Crystal, Symmetry, Functional, C11 [GPa], C12 [GPa], C13 [GPa], C22 [GPa], C23 [GPa], C33 [GPa]
BiPd3O6, Cmmm, DFT-r2SCAN, 323, 157, 138, 304, 148, 210